Computed values

crystal  space group  system  functional  net spin moment [μ_B/atom]
Co3Pt4Cu5  P3m1  -  HISS  0.4
monoclinic IrO4Rb4  C2/m, No. 12  -  TPSS  0.1
FeIr4In3  P4/mmm  -1.2% biaxial strain in the (001) plane  DFT (LDA)  0.5
rhombohedral AgCl6Mo  R-3, No. 148  +2% [1-100] uniaxial strain, lateral dimensions fixed  DFT-r2SCAN  0.1